First-principles data

Task: estimate the r²SCAN result for TaCoIrCu (space group F-43m) (remark: elastically unstable).
Answer: elastic tensor component C<sub>11</sub> 247 GPa, elastic tensor component C<sub>12</sub> 227 GPa and elastic tensor component C<sub>44</sub> 121 GPa

Task: estimate the r²SCAN result for Ni2InSe3 (space group P-3m1).
Answer: elastic tensor component C<sub>11</sub> 118 GPa, elastic tensor component C<sub>12</sub> 37.8 GPa, elastic tensor component C<sub>13</sub> 43.1 GPa, elastic tensor component C<sub>33</sub> 86.7 GPa, elastic tensor component C<sub>44</sub> 30.6 GPa and elastic tensor component C<sub>14</sub> 11.1 GPa

Q: What does r²SCAN give for Pd1 Sc2 Si1 (space group P2<sub>1</sub>/m, monoclinic)?
A: The elastic tensor component C<sub>46</sub> is 2.8 GPa.

Task: estimate the r²SCAN result for Al11 Cr1 La1 (space group C2/m, monoclinic).
Answer: elastic tensor component C<sub>11</sub> 151 GPa, elastic tensor component C<sub>12</sub> 46.6 GPa, elastic tensor component C<sub>13</sub> 55.2 GPa, elastic tensor component C<sub>22</sub> 162 GPa, elastic tensor component C<sub>23</sub> 61.0 GPa and elastic tensor component C<sub>33</sub> 119 GPa

Task: estimate the r²SCAN result for In4 Pt2 Y5 (space group Pbam, orthorhombic).
Answer: elastic tensor component C<sub>11</sub> 120 GPa, elastic tensor component C<sub>12</sub> 48.5 GPa, elastic tensor component C<sub>13</sub> 58.1 GPa, elastic tensor component C<sub>22</sub> 137 GPa, elastic tensor component C<sub>23</sub> 55.2 GPa and elastic tensor component C<sub>33</sub> 106 GPa

Q: What does r²SCAN give for Er6 Ga1 Ni2 (space group Immm, orthorhombic)?
A: The elastic tensor component C<sub>44</sub> is 32.2 GPa, the elastic tensor component C<sub>55</sub> is 24.2 GPa and the elastic tensor component C<sub>66</sub> is 29.8 GPa.

Q: What does r²SCAN give for Co3 Ga2 Mn3 (space group Pmmm, orthorhombic)?
A: The elastic tensor component C<sub>44</sub> is 121 GPa, the elastic tensor component C<sub>55</sub> is 77.9 GPa and the elastic tensor component C<sub>66</sub> is 120 GPa.

Task: estimate the r²SCAN result for Pd4 Si4 Zr3 (space group Immm, orthorhombic).
Answer: elastic tensor component C<sub>44</sub> 92.5 GPa, elastic tensor component C<sub>55</sub> 90.6 GPa and elastic tensor component C<sub>66</sub> 108 GPa

Task: estimate the r²SCAN+U result for Co1 Mn1 O12 V4 (space group P1, triclinic).
Answer: elastic tensor component C<sub>24</sub> 4.2 GPa, elastic tensor component C<sub>25</sub> -4.6 GPa, elastic tensor component C<sub>26</sub> 8.4 GPa, elastic tensor component C<sub>34</sub> 5.2 GPa, elastic tensor component C<sub>35</sub> 7.9 GPa and elastic tensor component C<sub>36</sub> -3.2 GPa

Q: What does r²SCAN+U give for Mn3 O14 P4 (space group P-1, triclinic)?
A: The elastic tensor component C<sub>44</sub> is 44.2 GPa, the elastic tensor component C<sub>55</sub> is 43.6 GPa, the elastic tensor component C<sub>66</sub> is 39.8 GPa, the elastic tensor component C<sub>14</sub> is 14.3 GPa, the elastic tensor component C<sub>15</sub> is -18.5 GPa and the elastic tensor component C<sub>16</sub> is 50.6 GPa.

Task: estimate the r²SCAN result for B5 Na3 O10 Sr1 (space group P-1, triclinic).
Answer: elastic tensor component C<sub>45</sub> 8.9 GPa, elastic tensor component C<sub>46</sub> 9.7 GPa and elastic tensor component C<sub>56</sub> 9.9 GPa

Task: estimate the r²SCAN+U result for Ni1 O6 Sc1 Sr3 (space group C2/c, monoclinic).
Answer: elastic tensor component C<sub>44</sub> 53.7 GPa, elastic tensor component C<sub>55</sub> 94.5 GPa, elastic tensor component C<sub>66</sub> 52.9 GPa, elastic tensor component C<sub>15</sub> 29.7 GPa, elastic tensor component C<sub>25</sub> -14.9 GPa and elastic tensor component C<sub>35</sub> 4.9 GPa

Q: What does r²SCAN give for FePd3 (space group Imm2)?
A: The elastic tensor component C<sub>11</sub> is 230 GPa, the elastic tensor component C<sub>12</sub> is 135 GPa, the elastic tensor component C<sub>13</sub> is 147 GPa, the elastic tensor component C<sub>22</sub> is 287 GPa, the elastic tensor component C<sub>23</sub> is 121 GPa and the elastic tensor component C<sub>33</sub> is 260 GPa.

Q: What does r²SCAN+rVV10 give for C<sub>10</sub>H<sub>10</sub>Ag<sub>3</sub>N<sub>3</sub>O<sub>12</sub>S<sub>2</sub> (space group Pc, monoclinic)?
A: The elastic tensor component C<sub>11</sub> is 29.5 GPa, the elastic tensor component C<sub>12</sub> is 20.6 GPa, the elastic tensor component C<sub>13</sub> is 21.9 GPa, the elastic tensor component C<sub>22</sub> is 36.1 GPa, the elastic tensor component C<sub>23</sub> is 29.0 GPa and the elastic tensor component C<sub>33</sub> is 76.9 GPa.

Task: estimate the r²SCAN+rVV10 result for Au2SiS3 (space group Cmc21).
Answer: elastic tensor component C<sub>44</sub> 43.8 GPa, elastic tensor component C<sub>55</sub> 13.7 GPa and elastic tensor component C<sub>66</sub> 4.8 GPa

Q: What does r²SCAN+rVV10 give for Bi1 La2 Pt2 (space group P4/mbm, tetragonal)?
A: The elastic tensor component C<sub>11</sub> is 126 GPa, the elastic tensor component C<sub>12</sub> is 70.8 GPa, the elastic tensor component C<sub>13</sub> is 78.1 GPa, the elastic tensor component C<sub>33</sub> is 117 GPa, the elastic tensor component C<sub>44</sub> is 28.7 GPa and the elastic tensor component C<sub>66</sub> is 36.8 GPa.